Simulation summary

Ag2SiTe2Se (space group Cmc21) / HSE06+D3 / formation energy: -0.13 eV/atom
Ag5BiO4 (space group P21/c) / DD-r2SCANH with spin-orbit coupling / excess of the least direct gap over the band gap by DD-r2SCANH: 0.02 eV
TiV2Mo3B4 (space group Amm2) / r2SCAN / bulk modulus: 285 GPa
stannite-type Cu2ZnSiTe4, temperature: 300 / Boltzmann equation in the hybrid HSE06 / mean lattice thermal conductivity at 300 K by the Boltzmann equation in HSE06: 7.23 W/(m K) / lattice thermal conductivity in its worst direction at 300 K by the Boltzmann equation in HSE06: 6.10 W/(m K) / ratio of the best direction's lattice thermal conductivity to the worst's at 300 K by the Boltzmann equation in HSE06: 1.28 / mean width of the phonons, as a share of their frequency, at 300 K by the Boltzmann equation in HSE06: 1.09 %